Simulation summary

- MgCoAl4 (Pmma), pair: Al Mg: PET-OMATPES, in a cluster expansion on structures that the potential relaxed and DFT didn't (remark: or higher) temperature of full disorder by a learned potential's cluster expansion 4000 K
- Mg3Ta3W2Au4 (P4/mmm), pair: Ta W: PET-MAD, in a cluster expansion on structures that the potential relaxed and DFT didn't (remark: or higher) temperature of full disorder by a learned potential's cluster expansion 4000 K